DFT results

At the r2SCAN+rVV10 level, CoCp(CO)2 adsorbed on W(110), with half a layer of O in threefold hollows (2×1) (coverage 0.88 per nm², reacted: split into CoC6H5O (on W) and CO (on W), 1 Co-C bond opened) (remark: not checked against measurements; other products may be lower) shows a reactive adsorption energy from the gas (negative if exothermic) of -2.16 eV.
According to rev-vdW-DF2//r2SCAN+rVV10, SiH₂Cl₂ on GaN(0001) where there are three F to every four outermost Ga atoms (coverage 0.95 per nm², reacted: split into SiH2Cl (on F and Ga) and Cl (on Ga), 1 Si-Cl bond opened) (remark: not checked against measurements; the slab has an unscreened polarization field; other products may be lower) has a reactive adsorption energy from the gas (negative if exothermic) of -1.55 eV.
According to HSE06-D3//r2SCAN+rVV10, EtSH adsorbed on bare anatase TiO2(001) (coverage 0.78 per nm², reacted: split into C2H5S (on Ti) and H (on O), 1 S-H bond opened) (remark: not checked against measurements; the real surface's reconstruction is left out; the surface is metastable, as it has a lower form; other products may be lower) has a reactive adsorption energy from the gas (negative if exothermic) of -2.09 eV.
According to r2SCAN+rVV10, the SiH₂I₂/In₀.₅Ga₀.₅As(110) adsorption system with a bare substrate (coverage 0.69 per nm², reacted: split into SiH2I (on As) and I (on In), 1 I-Si bond opened) (remark: this method missed its lab check; the alloy is an ordered stand-in; other products may be lower) has a reactive adsorption energy from the gas (negative if exothermic) of -1.80 eV.